Computed values

Formula  Symmetry  System  Theory  Remark  Result
an O vacancy in amorphous In-Ga-Zn oxide (In:Ga:Zn = 1:4:1)  -  174-atom sample no. 3  r²SCAN + transition-state theory  a learned potential made the glass; not checked against measurements  log D (base 10, D in cm²/s) at 100 °C with EF pinned at the CBM and trapping in the 0 charge state -20.9; log D (base 10, D in cm²/s) at 200 °C with EF pinned at the CBM and trapping in the 0 charge state -16.4; log D (base 10, D in cm²/s) at 300 °C with EF pinned at the CBM and trapping in the 0 charge state -13.5; log D (base 10, D in cm²/s) at 400 °C with EF pinned at the CBM and trapping in the 0 charge state -11.5
rutile TiO2 with 2 La for Ti and 1 O vacancy in 8 formula units  -  lowest arrangement found, (001) film at -2% biaxial strain, space group P1, the ideal rutile cell's axes a ≤ b, single domain at 0 K and fixed strain  LDA  the same calculation in r2SCAN+rVV10 missed its lab check; the rutile cell is partly reconstructed; undoped rutile TiO2 comes out much too soft  orientationally averaged static dielectric constant 21.4; out-of-plane static dielectric constant 24.0; total (electronic + ionic) dielectric constant along a 19.7; total (electronic + ionic) dielectric constant along b 20.2; total (ionic + electronic) dielectric constant in the c direction 24.2
reaction CH3CH2OH(g) → 1/2 CO2(g) + 3/2 CH4(g)  -  -  RPBE//rev-vdW-DF2  not checked against measurements  ΔEel for the reaction -0.92 eV; free energy of reaction, ΔGr, at 200 °C and a partial pressure of 1 bar for each gas -1.61 eV; free energy of reaction, ΔGr, at 300 °C and a partial pressure of 1 bar for each gas -1.72 eV; free energy of reaction, ΔGr, at 400 °C and a partial pressure of 1 bar for each gas -1.84 eV
gas-phase reaction Si(CH3)3(N(CH3)2) + SiH(NH2)3 → SiH(CH3)3 + Si(NH2)3(N(CH3)2)  -  second reactant: a molecular model of a hydride on nitride; surface modeled: silicon nitride  PW6B95-D3(BJ)//ωB97X-D3(BJ)  not checked against measurements  H(products) − H(reactants) at 298 K -15.0 kJ/mol
wurtzite CoO(0001) with 5.7 bridging OH per nm² (a model of cobalt's native oxide)  -  reaction O-H* + Ru(EtCp)2 → O-Ru(EtCp)* + EtCpH (Ru(EtCp)2 = bis(ethylcyclopentadienyl)ruthenium) at a full inhibitor layer of aniline (bound by aniline + OH* → C6H6N* + H2O; 3.6 per nm²), less one molecule per cell,, 1.40 nm² cell  r²SCAN+rVV10  not checked against measurements; the reference layer relaxed to a lower form  energy of the transition state with respect to the separated reactants 2.29 eV; barrier height measured from the adsorbed state 3.38 eV; ΔE‡ shift of the TS level by the inhibitor (inhibited − uninhibited, best site on each) 1.46 eV; ΔEr for forming the adsorbed products from the non-interacting reactants 1.10 eV; ΔEr for non-interacting reactants going to non-interacting products 1.68 eV
hexagonal hafnium boride HfB2  P6/mmm, No. 191  shear displacement of 1/3[2-1-10] across the (01-11) slip plane, between atomic planes 1.43 Å apart  LDA on r²SCAN geometries  not checked against measurements  unstable SFE with out-of-plane relaxation only 4551 mJ/m²
reaction Ni(tmeda)Cl2(g) + 2/3 Si3H8(g) → NiSi(s) + tmeda(g) + SiCl2(g) + 8/3 H2(g)  -  tmeda: tetramethylethylenediamine  optB88-vdW//rev-vdW-DF2  this method missed its lab check, putting depositions too far uphill  ΔEel for the reaction -0.58 eV; free energy of reaction, ΔGr, at 200 °C and a partial pressure of 1 bar for each gas -2.70 eV; free energy of reaction, ΔGr, at 300 °C and a partial pressure of 1 bar for each gas -3.08 eV; free energy of reaction, ΔGr, at 400 °C and a partial pressure of 1 bar for each gas -3.47 eV
the aqueous equilibrium [Pb(NH3)2(H2O)2]²⁺ ⇌ [Pb(NH3)2(OH)(H2O)]⁺ + H⁺  -  -  ωB97M-V/SMD//B3LYP-D4 with no outer waters and a literature proton hydration energy  this method missed its lab check; the method's mean absolute error on like measurements is 4.1 log units  dissociation constant (pKa, 25 °C) 6.8; ΔG° of reaction at 25 °C 38.8 kJ/mol
aqueous cleavage of the Si-O bond of SiF2-O in the ring SiF2O(SiH2O)2 (a cluster model of strained SiO2) by water  -  3 further explicit waters, in pure water, an alternative to the lowest path found, associative path  ωB97M-V/C-PCM//B3LYP-D4  this method missed its lab check  ΔG‡(25 °C, largest rise from reactants or any earlier minimum) 44.2 kJ/mol
bare Cu(111)  -  reaction Hf(OtBu)4 → Hf(OtBu)3* + OtBu* (Hf(OtBu)4 = tetrakis(tert-butoxo)hafnium) at a full inhibitor layer of 3-hexyne (bound by hexyne → C6H9* + ½ H2; 2.7 per nm²), 1.48 nm² cell, gas at 10 Pa  transition-state theory on r²SCAN+rVV10  not checked against measurements; a higher saddle may lie on the way; an unconfirmed saddle; with estimated vibrations  lg(A/s⁻¹) for the forward reaction of the adsorbed reactant, T = 250 °C 12.7; log10 of the surface reaction rate constant relative to the adsorbed state, k in s⁻¹, T = 250 °C -23.3
an extra Cu atom in amorphous MgSiO3  -  charge 0, mean over cells  r²SCAN+rVV10 on r²SCAN geometries  not checked against measurements; a learned potential made the glass  barrier for 10 Å migration out of its deepest site 1.63 eV
diamond-cubic Ge  Fd-3m  interstitial H, charge -1, no free-carrier scattering, 1e20 defects/cm³  HSE06 (partly with r²SCAN force constants) + T-matrix and Boltzmann transport  the same calculation in r2SCAN missed its lab check on dopants that give free carriers; from a small supercell, whose images affect the defect strongly  phonon thermal conductivity kph at 300 K for a Casimir length of 20 nm 7.48 W m-1 K-1; phonon thermal conductivity kph at 300 K for a Casimir length of 100 nm 14.9 W m-1 K-1; phonon thermal conductivity kph at 300 K for a Casimir length of 1000 nm 25.9 W m-1 K-1
C11b MoSi2(110) / 1 atomic plane of rock-salt TiN(001) / C11b MoSi2(110) junction  -  listed from the bottom up, matched at 6:12:6 surface cells, strained by up to 2.5%, each crystal's close-packed rows turned from the last one's by 3° then 3°  PBEsol  the same calculation in r2SCAN missed its lab check; an idealized interface; a layer is distorted or partly rebuilt  Wad (TiN/upper MoSi2) 2.16 J/m²
Si-O bond breaking by H3PO4 in the water-solvated Si(CH3)(OH)2-OSi(OH)3 cluster model of a low-permittivity organosilicate  -  3 further explicit waters, etchant at 1 mol/L, associative path  ωB97M-V/SMD//B3LYP-D4  this method missed its lab check  Eel(reactant complex) − Eel(separated reactants) -65.7 kJ/mol; electronic energy of the first saddle point (Si–O bond formation) measured from the separated reactants 1.1 kJ/mol; electronic energy ΔE of the addition intermediate referenced to the free reactants -1.8 kJ/mol; relative electronic energy of transition state 2 (Si-O scission and H transfer, separated reactants as zero) 13.7 kJ/mol; Eel(product complex) − Eel(separated reactants) -58.3 kJ/mol
NH2/NH-terminated amorphous Si3N4 (4.3 NH2/nm², 4.3 NH/nm²)  -  bis(ethylcyclopentadienyl)ruthenium adsorbed, 1.16 nm² cell  transition-state theory on HSE06-D3(BJ)//r²SCAN+rVV10  not checked against measurements; crowded by its periodic images; one patch of a glass that a learned potential made; the slab has a lower form  Arrhenius activation energy for molecular desorption (250 °C) 0.94 eV; log10(k_des/s⁻¹) for molecular desorption at 150 °C 6.3; log10(k_des/s⁻¹) for molecular desorption at 250 °C 8.5; log10(k_des/s⁻¹) for molecular desorption at 350 °C 9.9; log10(k_des/s⁻¹) for molecular desorption at 450 °C 11.0
amorphous Si2N2O surface terminated with 1.7 NH2, 3.4 OH and 3.4 NH groups per nm²  -  reaction O-H* + SiH4 → O-SiH3* + H2, 1.18 nm² cell, gas at 10 Pa  transition-state theory on r²SCAN+rVV10  this method missed its lab check on sticking probabilities; its edge-sharing tetrahedra may be unusually reactive; one patch of a glass that a learned potential made; the slab has a lower form  Arrhenius activation energy of the reaction from the adsorbed state at 250 °C 1.27 eV; lg(A/s⁻¹) for the forward reaction of the adsorbed reactant, T = 250 °C 11.6; log10 of the surface reaction rate constant relative to the adsorbed state, k in s⁻¹, T = 250 °C -0.6; log10(k_rev/s⁻¹) at 250 °C -7.5; log10 of the probability of reaction per gas-surface collision at 250 °C -13.2
B substituting for the Si atom at a dangling-bond site (three Si back bonds) near the HfO2/Si(001) interface  -  0.6 Å into the Si from interface 1, the upper (001) face of Si against HfO2  HSE06  one site in one model  total spin magnetisation in charge state -1 1 Bohr magnetons; distance from the B atom to its nearest bonded neighbor, Si, in the -1 charge state 2.014 Å; partial charge of the boron atom from intrinsic atomic orbitals, charge state -1 -0.72 e; maximum on-site spin moment from Hirshfeld partitioning, on B, charge state -1 0.39 Bohr magnetons
gaseous Bi(SH)3  -  name: tris(sulfanyl)bismuth  binary-encounter-Bethe (BEB) theory on Hartree-Fock orbitals with an ωB97M-V threshold  not checked against measurements  electron-impact total ionization cross section (TICS) at 70 eV 16.4 Å²; electron-impact total ionization cross section (TICS) at 100 eV 15.2 Å²; electron-impact total ionization cross section (TICS) at 200 eV 11.2 Å²; electron-impact total ionization cross section (TICS) at 500 eV 6.17 Å²; electron-impact total ionization cross section (TICS) at 1000 eV 3.64 Å²
Ir(cyclo-C(CHCH3)CHCHCHCH)(CO)2(ads) on Ir(111)  -  -  RPBE//rev-vdW-DF2  the same calculation in rev-vdW-DF2 missed its lab check  formation energy referenced to solid Ir and gas-phase CH4, H2O and H2 11.02 eV
gas-phase dissociation Ir(MeCp)(cod)⁺ → Ir(cod)⁺ + MeCp  -  cod: 1,5-cyclooctadiene  ωB97M-V//ωB97X-D3(BJ)  not checked against measurements  reaction energy for dissociation at 0 K 4.32 eV
gas-phase reaction e + CClBr2I → CBr2I + Cl⁺ + 2e  -  -  PBE0-D3(BJ)//ωB97X-D3(BJ)  -  thermochemical onset at 0 K 15.75 eV
amorphous HfO2 bearing 6.7 OH groups per square nanometer  -  N atom (bonded to H and 2 C, and to Hf of the surface) of intact adsorbed HNMe2, coverage 0.84 per nm²  PBEsol ΔSCF on r²SCAN+rVV10 geometries  its lab check passed, but had no case like this; one small patch, and a learned potential made the glass  N 1s binding energy (referenced to the vacuum level of the adsorbate-free surface, calibrated to one measured line) 404.77 eV
gas-phase reaction SnMe3(NiPr2) → SnMe3(NHiPr) + propene  -  -  transition-state theory on CCSD(T)//PBE0-D3(BJ)  not checked against measurements  log10 of the high-pressure-limit unimolecular rate constant k∞ in s⁻¹ at 200 °C -15.1; log10 of the high-pressure-limit unimolecular rate constant k∞ in s⁻¹ at 300 °C -10.2; log10 of the high-pressure-limit unimolecular rate constant k∞ in s⁻¹ at 400 °C -6.7
free-standing slab model of the anatase (I41/amd) TiO2 (001) surface containing 6 cation layers  -  2×2 cell, with 3 NH3 taken up on each face per 57 Å² cell  r²SCAN+rVV10  not checked against measurements  surface stress component parallel to the 7.55 Å lattice vector (positive = tensile) 0.55 N/m; surface stress f⊥ (perpendicular to the 7.55 Å cell edge, positive for tension) 0.45 N/m; magnitude of the surface stress fxy (x along the 7.55 Å cell edge) 0.20 N/m